Computed values

| Crystal | System | Theory | Remark | Stable charge across the gap of monoclinic HfO2 [e] |
|---|---|---|---|---|
| an O vacancy with added 2 F near the interface of monoclinic HfO2(001) on amorphous SiO2 | 0.8 Å into the monoclinic HfO2 from interface 2 | HISS | one site in one model; shallow levels aren't counted | 0.00 |